Computed values

[rev-vdW-DF2] AgCuAl (No. 216), using the RuCuAl cell parameters: average DOS within approximately ±0.2 eV of the Fermi level = 0.360 states/eV per atom, average band velocity magnitude at EF = 12.01 10⁵ m/s